At the B3LYP-D4/C-PCM with no outer waters level, [Pt(C2H6NO)(OH)3(H2O)](aq) (octahedral, singlet, ligand bound by 1 alcohol O and 1 amine N; ligand, in any protonation state: ethanolamine) shows a bond length from Pt to the ligand's alcohol O of 1.973 Å, a bond length from Pt to the ligand's amine N of 2.074 Å, a shortest bond length from Pt to hydroxide of 2.002 Å, a longest bond length from Pt to hydroxide of 2.020 Å and a bond length from Pt to water of 2.114 Å.